Simulation summary

Formula  System  Functional  Remark  IR intensity per cell with the field normal to the surface [km/mol]
amorphous SiO2 with 4.1 OH per nm²  band of the rock of CH3 bonded to Si (mixed with the antisymmetric Si-C stretch of CH3 bonded to Si; the lower in wavenumber of 2 such; one mode per cell) at the reacting site after the step O-H* + SiMe3(OEt) → O-SiMe2(OEt)* + CH4, 1.5 nm² cell  DFT (PBEsol)  not checked against measurements; one small patch, and a learned potential made the glass; the product may have lower forms  3.8